YCuTh2O5S (P4/nmm)
functional: DFT (r2SCAN)
net magnetic moment: 0.00 μB per atom

MgSc2Si2O8 (P21/c), ion: Cu, by: interstitial, directions: 1
functional: a search for hops corrected in HSE06 (with a learned potential, which alone relaxed some or all structures)
migration barrier for interstitial Cu along the easiest path, by HSE06: 2.67 eV

Na2HgTe (Fm-3m, cubic), (111) slab
functional: r²SCAN+rVV10
surface energy: 0.33 J/m²

Hg5Cd31Te28Se8 (P-4m2, tetragonal)
functional: hybrid DFT (HSE06)
calculated band gap: 1.04 eV

V2Re (I4/mmm, tetragonal), (116) slab
functional: DFT (LDA)
surface energy: 3.81 J/m²

Ta2GeC (P63/mmc), (10-11) surface
functional: DFT (r2SCAN)
surface energy: 2.23 J/m²

L12 Fe3Ga, H_i defect
functional: DFT (r2SCAN)
binding energy of one added H atom: 0.18 eV
volume that one added H atom takes up: 1.6 Å³
change of the cell's net moment with one H atom added: -0.26 μB
net moment lost on adding one H atom: 0.26 μB

Ba3Sc2Te2O12 (P-4m2, tetragonal), (211) slab
functional: DFT (r2SCAN)
surface energy: 1.27 J/m²